Simulation summary

Ag2Cu3NiSn2 in Pm, neutral Ag vacancy (next to 2 Ag, 4 Cu, 2 Ni and 4 Sn), 32-atom cell by DFT-LDA -> electronic DOS in a window of about ±0.4 eV centered on the Fermi energy 0.395 states/eV per atom
Ag2HgGeS3Se in Cm by HISS+SOC -> calculated bandgap 1.48 eV
C49 TiSi2 in Cmcm, orthorhombic by DFT-LDA -> electronic DOS in a window of about ±0.4 eV centered on the Fermi energy 0.291 states/eV per atom
TaRhP in Pnma, Sb substituting for P, 1 in 8 by GGA-PBEsol -> substitutional energy 2.50 eV